Calculated properties

compound & case & theory & result \\
\hline
gaseous Mo(NtBu)2Me & name: bis(tert-butylimido)(methyl)molybdenum & ωB97M-V without VV10//ωB97X-D3(BJ) & permanent dipole moment 0.74 D \\
isolated neutral Ar–Ca diatomic system & lowest electronic state found, positive if the Ca end is positive & scalar-relativistic r²SCAN & net electric dipole at a pair distance of 3 Å -2.38 D; net electric dipole at a pair distance of 3.25 Å -1.86 D; net electric dipole at a pair distance of 3.5 Å -1.36 D; net electric dipole at a pair distance of 3.75 Å -0.94 D; net electric dipole at a pair distance of 4 Å -0.61 D \\
gaseous Pt(CO)3(py) & py: pyridine & PBE0-D3(BJ) & permanent dipole moment 6.18 D; orbital energy of the HOMO -6.77 eV; calculated energy difference between the LUMO and the HOMO 5.09 eV; ZPE 298.9 kJ/mol; S°(298 K) 513 J/(mol K); harmonic wavenumber of the strongest infrared band 2098 cm⁻¹ \\
gaseous Ta(OH)4 & name: tetrahydroxotantalum & ωB97M-V without VV10//ωB97X-D3(BJ) & permanent dipole moment 0.06 D \\
gaseous Si(CH3)3(Si(OSiH3)3) & - & ωB97X-D3(BJ) & total dipole moment 0.79 D \\
gaseous GeF(NH2)2 & name: diamidofluorogermanium & ωB97M-V without VV10//ωB97X-D3(BJ) & permanent dipole moment 1.96 D \\
gaseous Rh2(C5HF6N2)4(MeCN)2 (C5HF6N2 has SMILES FC(F)(F)c1cc(C(F)(F)F)[n-]n1) & from the crystal with space group P-1, 1 formula unit per primitive cell & rev-vdW-DF2 & permanent dipole moment 0.17 D; Rh-N bond length (avg.) 2.063 Å; mean bridged Rh-Rh distance 2.366 Å \\
gaseous ZrH(N(CH3)2)3 & - & ωB97X-D3(BJ) & total dipole moment 2.26 D \\
isolated neutral Ca–Pd diatomic system & lowest electronic state found, positive if the Pd end is positive & scalar-relativistic r²SCAN & net electric dipole at a pair distance of 2 Å -4.09 D \\
gaseous ReO2F3 & name: trifluorodioxorhenium & ωB97M-V without VV10//ωB97X-D3(BJ) & permanent dipole moment 0.47 D \\
isolated neutral Ta–Pt diatomic system & lowest electronic state found, positive if the Pt end is positive & scalar-relativistic r²SCAN & net electric dipole at a pair distance of 0.45 Å -1.28 D; net electric dipole at a pair distance of 0.5 Å -1.05 D; net electric dipole at a pair distance of 0.6 Å -3.35 D; net electric dipole at a pair distance of 0.7 Å -5.28 D; net electric dipole at a pair distance of 0.8 Å -2.33 D; net electric dipole at a pair distance of 0.9 Å -1.91 D \\
gaseous TeCl(OtBu) & - & PBE0-D3(BJ) & permanent dipole moment 2.52 D; orbital energy of the HOMO -6.19 eV; calculated energy difference between the LUMO and the HOMO 4.13 eV; ZPE 332.4 kJ/mol; S°(298 K) 412 J/(mol K); harmonic wavenumber of the strongest infrared band 1201 cm⁻¹ \\